Computed values

When Ba4SnGeBi4 [Cm] is calculated with DFT-PBEsol, the alloy formation enthalpy from the C2/m parent compounds Ba2GeBi2 and Ba2SnBi2 is 2.347 meV/atom.